Simulation summary

rock salt ZnO, selenium substitutional on oxygen (SeO), substitution level 1/27 by DFT (r2SCAN) → a 4.315 angstrom, avg. dopant–NN distance (6 neighbors) 2.363 angstrom, change in average atomic volume 3.368 %
ZnAgGd2 (110) surface (space group P4/mmm), 7.6 Å thick by DFT-PBEsol → mean nearest-neighbour (NN) spacing 3.028 angstrom, geometric slab thickness excluding atomic radii 5.050 angstrom, separation of the closest pair of atoms 2.982 angstrom
TaNb2MoS8 (space group P-6m2), Sb substituting for Ta, 1 in 4 by rVV10 → DOS within ~0.4 eV of EF 0.474 states/eV per atom, spin polarization ratio near the Fermi energy -4.45 %, largest atomic spin magnetic moment 0.207 Bohr magnetons
NbZrO4F (space group P222_1) by DFT (r2SCAN) → a 4.147 angstrom, b-axis lattice constant 6.215 angstrom, lattice constant c 7.241 angstrom
ScAgSe2 (space group P212121) by hybrid DFT (HSE06) → average volume per atom 22 Å³ per atom
KH4MnO2Cl3 (space group P-1), nitrogen substitutional on oxygen (NO) (site 2 of 2), substitution level 1/8 by PBEsol+DMFT → largest lasting magnetic moment of any d shell in the paramagnetic regime 4.856 Bohr magnetons, instantaneous d-shell moment (maximum over sites) 4.870 Bohr magnetons
Pt5FeV2 (space group Cmmm) by DFT-PBEsol (remark: doubtful) → volumetric mass density 16.81 g/cm^3, mean nearest-neighbour (NN) spacing 2.671 angstrom, a 5.385 angstrom, b-axis lattice constant 7.697 angstrom, lattice constant c 5.403 angstrom, average distance between Pt and its 12 nearest neighbours 2.707 angstrom
NbHfN2 (100) surface (space group Pbcm), 12.2 Å thick by hybrid DFT (HSE06) (remark: doubtful: it includes the strain energy of another functional's geometry) → E_surf 2.6 J/m2
Pt3Mn (0001) surface (space group P6_3/mmc), 9.0 Å thick by hybrid DFT (HSE06) (remark: doubtful: it includes the strain energy of another functional's geometry) → E_surf 1.5 J/m2
PtCaBa (001) surface (space group P4/nmm), 16.1 Å thick by BEEF-vdW → WF 2.7 eV
Al2MgBa (space group C2/m) by hybrid DFT (HSE06) → average volume per atom 30 Å³ per atom
KHO (010) surface (space group P2_1/c), 3.9 Å thick by optB88-vdW → CBM depth below vacuum 0.5 eV